Calculated properties

When the reaction Ge2H6(g) → GeH3* + GeH3* (dissociative adsorption) at two bonded surface atoms (bare Ge and bare Ge) on otherwise hydrogen-terminated Si(110) surface (periodic surface cell, 1.25 nm²) is calculated with transition-state theory on HSE06-D3(BJ)//r2SCAN+rVV10 (remark: r2SCAN+rVV10 missed its lab check on barriers), the log10 k<sub>ads</sub>→TS (k in s⁻¹) at 800 °C is 9.1 and the log10 k<sub>ads</sub>→TS (k in s⁻¹) at 1000 °C is 9.6.
When the reaction O-Ru(EtCp)* + H2O → O-Ru(OH)* + EtCpH (co-reactant's ligand exchange; following O-H* + Ru(EtCp)(dmpd) → O-Ru(EtCp)* + Hdmpd; the grafted Ru is bonded to one O and one OH of the surface; dmpd = 2,4-dimethylpentadienyl) on hydroxylated α-cristobalite SiO<sub>2</sub>(101) with 4.9 single silanols per nm² (periodic surface cell, 1.63 nm²) is calculated with transition-state theory on HSE06-D3(BJ)//r2SCAN+rVV10 (remark: r2SCAN+rVV10 missed its lab check on barriers; a lower path may exist; a spin crossing wasn't calculated; the products lie above the transition state), the log10 k<sub>ads</sub>→TS (k in s⁻¹) at 300 °C is 2.2 and the log10 k<sub>ads</sub>→TS (k in s⁻¹) at 400 °C is 3.6.
When the reaction Si3H8(g) → SiH(SiH3)2* + H* (dissociative adsorption) at the two atoms of one dimer (bare Si and bare Si) on unpassivated, adsorbate-free Si(001) surface, 2×1 (periodic surface cell, 2.36 nm²) is calculated with transition-state theory on rev-vdW-DF2//r2SCAN+rVV10 (remark: r2SCAN+rVV10 missed its lab check on barriers), the log10 k<sub>ads</sub>→TS (k in s⁻¹) at 800 °C is 10.9 and the log10 k<sub>ads</sub>→TS (k in s⁻¹) at 1000 °C is 11.2.
When the reaction N-H* + Ta(NMe2)5 → N-Ta(NMe2)4* + HNMe2 (first ligand exchange) on β-Si<sub>3</sub>N<sub>4</sub>(0001), surface coverage 6.0 NH<sub>2</sub> nm⁻² and 6.0 NH nm⁻² (periodic surface cell, 1.50 nm²) is calculated with transition-state theory on HSE06-D3(BJ)//r2SCAN+rVV10 (remark: r2SCAN+rVV10 missed its lab check on barriers), the log10 k<sub>ads</sub>→TS (k in s⁻¹) at 100 °C is -8.0, the log10 k<sub>ads</sub>→TS (k in s⁻¹) at 200 °C is -3.7, the log10 k<sub>ads</sub>→TS (k in s⁻¹) at 300 °C is -0.8 and the log10 k<sub>ads</sub>→TS (k in s⁻¹) at 400 °C is 1.1.